| crystal | symmetry | system | method | longest center-to-vertex distance in the Zn coordination polyhedron [Å] | perpendicular strain ε⊥ along the (100) normal [%] |
|---|---|---|---|---|---|
| MgZn2In2Se6 | P1 | +1% biaxial strain in the (100) plane | HSE06 | 2.562 | -0.780 |